Computed values

compound	space group	method	result
SrCo(AsO4)(OH)	P212121	r2SCAN+U and HSE06	stiffness coefficient c44 37.2 GPa; stiffness coefficient c55 40.3 GPa; stiffness coefficient c66 50.4 GPa
CdZnTeSe	Cc	r2SCAN+rVV10 and r2SCAN	stiffness coefficient c11 85.1 GPa; stiffness coefficient c12 31.1 GPa; stiffness coefficient c13 45.6 GPa; stiffness coefficient c22 85.0 GPa; stiffness coefficient c23 45.6 GPa; stiffness coefficient c33 67.2 GPa
magnesium zirconium nickel antimonide (MgZrNi2Sb2)	I-42d	r²SCAN	stiffness coefficient c11 215 GPa; stiffness coefficient c12 64.0 GPa; stiffness coefficient c13 61.1 GPa; stiffness coefficient c33 211 GPa; stiffness coefficient c44 69.2 GPa; stiffness coefficient c66 65.7 GPa
SnHPO3	Cc	r2SCAN+rVV10 and r2SCAN	stiffness coefficient c46 -0.7 GPa
Pr3Si6N11	P4bm	r²SCAN	stiffness coefficient c11 314 GPa; stiffness coefficient c12 133 GPa; stiffness coefficient c13 73.1 GPa; stiffness coefficient c33 293 GPa; stiffness coefficient c44 95.3 GPa; stiffness coefficient c66 146 GPa
Ca2LaSbO6	Pc	r²SCAN	stiffness coefficient c11 224 GPa; stiffness coefficient c12 109 GPa; stiffness coefficient c13 85.6 GPa; stiffness coefficient c22 229 GPa; stiffness coefficient c23 81.1 GPa; stiffness coefficient c33 215 GPa
BaTaAsO6	P312	r²SCAN	stiffness coefficient c11 234 GPa; stiffness coefficient c12 118 GPa; stiffness coefficient c13 55.4 GPa; stiffness coefficient c33 119 GPa; stiffness coefficient c44 35.9 GPa; stiffness coefficient c15 18.7 GPa
Cd4Al6O12S	I-43m	r²SCAN	stiffness coefficient c11 145 GPa; stiffness coefficient c12 90.8 GPa; stiffness coefficient c44 40.9 GPa
Sr5(BO3)3Cl	C2221	r²SCAN	stiffness coefficient c44 28.0 GPa; stiffness coefficient c55 17.6 GPa; stiffness coefficient c66 31.2 GPa
hafnium vanadium oxide (HfV2O6)	Cm	r2SCAN+U and HSE06	stiffness coefficient c11 316 GPa; stiffness coefficient c12 97.8 GPa; stiffness coefficient c13 133 GPa; stiffness coefficient c22 313 GPa; stiffness coefficient c23 111 GPa; stiffness coefficient c33 266 GPa
copper indium tin selenide (CuInSnSe4)	I-4	r2SCAN+rVV10 and r2SCAN	stiffness coefficient c11 50.9 GPa; stiffness coefficient c12 25.8 GPa; stiffness coefficient c13 30.9 GPa; stiffness coefficient c33 54.5 GPa; stiffness coefficient c44 27.7 GPa; stiffness coefficient c66 25.6 GPa
Ga4B6O15	R3	r²SCAN	stiffness coefficient c15 1.8 GPa
NH4FePO4·H2O	Pc	r2SCAN+U+rVV10 and HSE06	stiffness coefficient c11 93.4 GPa; stiffness coefficient c12 31.8 GPa; stiffness coefficient c13 41.0 GPa; stiffness coefficient c22 67.0 GPa; stiffness coefficient c23 45.8 GPa; stiffness coefficient c33 114 GPa
AgAl5Se8	P-42m	r2SCAN+rVV10 and r2SCAN	stiffness coefficient c11 68.0 GPa; stiffness coefficient c12 44.4 GPa; stiffness coefficient c13 27.9 GPa; stiffness coefficient c33 49.8 GPa; stiffness coefficient c44 17.4 GPa; stiffness coefficient c66 42.4 GPa
La2AgGaS5	Cmc21	r²SCAN	stiffness coefficient c11 145 GPa; stiffness coefficient c12 47.5 GPa; stiffness coefficient c13 49.7 GPa; stiffness coefficient c22 77.7 GPa; stiffness coefficient c23 47.9 GPa; stiffness coefficient c33 106 GPa
barium calcium magnesium antimonide (BaCaMgSb2)	Cmc2_1	r2SCAN+rVV10 and r2SCAN	stiffness coefficient c44 18.3 GPa; stiffness coefficient c55 26.8 GPa; stiffness coefficient c66 38.5 GPa
PrBS3	Pna2_1	r²SCAN	stiffness coefficient c44 40.1 GPa; stiffness coefficient c55 35.3 GPa; stiffness coefficient c66 28.0 GPa
ordered CdSe0.25S0.75	Pmn2_1	r2SCAN+rVV10 and r2SCAN	stiffness coefficient c44 13.3 GPa; stiffness coefficient c55 13.3 GPa; stiffness coefficient c66 14.4 GPa
Cu3NbTe3Se	R3m	r2SCAN+rVV10 and r2SCAN	stiffness coefficient c11 78.5 GPa; stiffness coefficient c12 24.9 GPa; stiffness coefficient c13 20.7 GPa; stiffness coefficient c33 65.2 GPa; stiffness coefficient c44 24.7 GPa; stiffness coefficient c14 1.6 GPa
PtGeSe	Pca2_1	r²SCAN	stiffness coefficient c11 272 GPa; stiffness coefficient c12 69.5 GPa; stiffness coefficient c13 67.3 GPa; stiffness coefficient c22 259 GPa; stiffness coefficient c23 62.2 GPa; stiffness coefficient c33 279 GPa
Ag2GaAlTe4	I-4	r2SCAN+rVV10 and r2SCAN	stiffness coefficient c16 0.1 GPa
ordered Mg0.5Cd0.5S	P-4m2	r²SCAN	stiffness coefficient c11 92.5 GPa; stiffness coefficient c12 35.9 GPa; stiffness coefficient c13 53.1 GPa; stiffness coefficient c33 71.9 GPa; stiffness coefficient c44 28.1 GPa; stiffness coefficient c66 10.8 GPa
Mg2InSbN4	Pmn2_1	r²SCAN	stiffness coefficient c44 59.8 GPa; stiffness coefficient c55 59.3 GPa; stiffness coefficient c66 61.1 GPa
KNdP4O12	P2_1	r²SCAN	stiffness coefficient c46 -3.2 GPa
magnesium aluminum vanadium oxide (Mg2AlVO6)	R3	r²SCAN	stiffness coefficient c11 340 GPa; stiffness coefficient c12 127 GPa; stiffness coefficient c13 78.1 GPa; stiffness coefficient c33 287 GPa; stiffness coefficient c44 69.6 GPa; stiffness coefficient c14 35.9 GPa
KSr4(BO3)3	Ama2	r²SCAN	stiffness coefficient c44 47.7 GPa; stiffness coefficient c55 40.1 GPa; stiffness coefficient c66 37.2 GPa
calcium copper platinum oxide (Ca7CuPt2O12)	C2	r2SCAN and HSE06	stiffness coefficient c11 192 GPa; stiffness coefficient c12 97.9 GPa; stiffness coefficient c13 74.0 GPa; stiffness coefficient c22 170 GPa; stiffness coefficient c23 67.4 GPa; stiffness coefficient c33 226 GPa
CsCd(NO2)3	R3	r²SCAN	stiffness coefficient c15 -0.5 GPa
Ni2Fe3P6TeO24	R3	r2SCAN+U and HSE06	stiffness coefficient c15 1.2 GPa
magnesium gallium aluminum selenide (MgGaAlSe4)	I-4	r2SCAN+rVV10 and r2SCAN	stiffness coefficient c16 1.6 GPa
K3VO(CO3)(O2)2	Cm	r²SCAN	stiffness coefficient c11 42.2 GPa; stiffness coefficient c12 18.4 GPa; stiffness coefficient c13 22.8 GPa; stiffness coefficient c22 58.2 GPa; stiffness coefficient c23 26.3 GPa; stiffness coefficient c33 57.2 GPa
rubidium beryllium fluoride (RbBe2F5)	C2	r²SCAN	stiffness coefficient c11 57.5 GPa; stiffness coefficient c12 14.6 GPa; stiffness coefficient c13 16.2 GPa; stiffness coefficient c22 40.1 GPa; stiffness coefficient c23 9.1 GPa; stiffness coefficient c33 27.4 GPa